DFT results

Formula, Space group, Case, Method, "Depth of the hydrogen interstitial donor level below the conduction band edge, from DD-RSH-CAM [eV]", Defect acceptor ionization energy EA − EV from DD-RSH-CAM [eV], DD-RSH-CAM depth of the defect's deepest level from the nearer band edge [eV], "Formation energy of interstitial H⁺ with the Fermi level at the valence band maximum (DD-RSH-CAM, H2 gas reference) [eV]"
As2O5, C2/c, interstitial H, the study of a defect in DD-RSH-CAM (with r²SCAN+rVV10's lattice and size correction), 0.67, 5.24, 0.67, -4.27